First-principles data

Within TASK on r2SCAN geometries, the R3m phase of InGaZnO₄ with tungsten impurities occupying 6.25% of the zinc lattice sites (7.7×10²⁰ per cm³) (Ga and Zn separated into different layers, periodic neutral dopants, undoped r2SCAN lattice parameters, site sym. 3m, w/o SOC) (remark: not checked against measurements) is found to have an εF − εc for the undoped host with a jellium background at matched electron concentration of 1.341 eV.
InGaZnO4 (R3m) with W on 4% of the Zn sites (4.9×10²⁰ cm⁻³) (crystal with Ga and Zn in separate layers, periodic array of neutral dopants, at the undoped r2SCAN lattice, site symmetry 3m, no spin-orbit coupling) was studied in r2SCAN (remark: not checked against measurements), where its εF − εc for the undoped host with a jellium background at matched electron concentration equals 1.140 eV.
β-Ga₂O₃:Ta (C2/m, [Ta] = 9.5×10²⁰ cm⁻³, on 2.5% of Ga sites) (ordered neutral dopants, site CN = 6 (O neighbors), undoped-host lattice (r2SCAN), site sym. m, w/o SOC) was studied in TASK on r2SCAN geometries (remark: not checked against measurements), where its Fermi energy measured from the bottom of the conduction band for rigid filling of the undoped host bands with as many electrons equals 0.971 eV and its rigid-band density of states at the Fermi level of the undoped host at the same electron concentration equals 1.8e+21 per eV per cm³.
Within r2SCAN, GaSb (F-43m) with Sn on 6.25% of the Ga sites (1.1×10²¹ cm⁻³) (periodic array of neutral dopants, at the undoped r2SCAN+rVV10 lattice, no spin-orbit coupling) (remark: not checked against measurements; the sampled k-points may miss some valleys) is found to have an εF − εc of 0.609 eV.
Within r2SCAN, MgZnO2 (Pmc21) with Ce on 12.5% of the Mg sites (2.6×10²¹ cm⁻³) (ordered alloy, periodic array of neutral dopants, at the undoped r2SCAN lattice, no spin-orbit coupling) (remark: not checked against measurements; the Fermi level is uncertain) is found to have an εF − εc of 1.395 eV.
γ-InSe (R3m) doped with Cl on 3.12% of the Se sites (5.3×10²⁰ cm⁻³) (layered bulk crystal, neutral dopants repeated periodically, site touching 3 In in the upper half of its layer along z, lattice constants of the undoped crystal (r2SCAN+rVV10), SOC excluded) was studied in TASK on r2SCAN+rVV10 geometries (remark: not checked against measurements), where its Fermi energy measured from the bottom of the conduction band for rigid filling of the undoped host bands with as many electrons equals 0.687 eV and its rigid-band density of states at the Fermi level of the undoped host at the same electron concentration equals 4.5e+21 per eV per cm³.
MgZnO2 (Pmc21) with Nb on 3.12% of the Mg sites (6.6×10²⁰ cm⁻³) (ordered alloy, periodic array of neutral dopants, at the undoped r2SCAN lattice, no spin-orbit coupling) was studied in r2SCAN (remark: not checked against measurements), where its Fermi energy measured from the bottom of the conduction band for rigid filling of the undoped host bands with as many electrons equals 0.752 eV and its rigid-band density of states at the Fermi level of the undoped host at the same electron concentration equals 1.6e+21 per eV per cm³.
Within LAK on r2SCAN geometries, heavily Te-doped GaAlAs₂ (P-4m2) with 3.12% substitution on the As sublattice (6.8×10²⁰ cm⁻³) (ordered alloy, neutral dopants in a periodic supercell, undoped r2SCAN lattice parameters, without SOC) (remark: not checked against measurements) is found to have a Fermi energy measured from the bottom of the conduction band for rigid filling of the undoped host bands with as many electrons of 0.391 eV and a rigid-band density of states at the Fermi level of the undoped host at the same electron concentration of 5.3e+21 per eV per cm³.
Si-doped GaSb (F-43m, 6.25% of Ga sites substituted, 1.1×10²¹ cm⁻³) (periodic impurity array (q = 0), undoped r2SCAN+rVV10 latt. params., w/o SOC) was studied in TASK on r2SCAN geometries (remark: not checked against measurements), where its Fermi energy measured from the bottom of the conduction band for rigid filling of the undoped host bands with as many electrons equals 0.700 eV and its rigid-band density of states at the Fermi level of the undoped host at the same electron concentration equals 5.5e+21 per eV per cm³.
substitutionally In-doped MgZnO₂ (Pmc21, 6.25% of Mg sites, 1.3×10²¹ cm⁻³) (ordered alloy, neutral dopants in a periodic supercell, undoped r2SCAN lattice parameters, without SOC) was studied in HSE06 on r2SCAN geometries (remark: not checked against measurements; the Fermi level is uncertain), where its εF − εc equals 1.001 eV.
ZnO:Ge (P6₃mc) with [Ge] = 8.8×10²⁰ cm⁻³ (2.08% of Zn sites) (neutral dopants in a periodic supercell, lattice constants fixed at the undoped r2SCAN values, 3m site symmetry, without SOC) was studied in HSE06 on r2SCAN geometries (remark: not checked against measurements; the Fermi level is uncertain), where its εF − εc equals 1.512 eV.
F-43m GaP containing 7.7×10²⁰ cm⁻³ of Sn_Ga defects (3.12% of Ga sites) (non-SOC calculation, ordered array of neutral impurities, host at its undoped r2SCAN lattice constants) was studied in TASK on r2SCAN geometries (remark: not checked against measurements), where its Fermi energy measured from the bottom of the conduction band for rigid filling of the undoped host bands with as many electrons equals 0.220 eV and its rigid-band density of states at the Fermi level of the undoped host at the same electron concentration equals 6.2e+21 per eV per cm³.